Calculated properties

When CeCo6Ni6B6 [R-3m] is calculated with r²SCAN, the ΔHf is -0.32 eV/atom.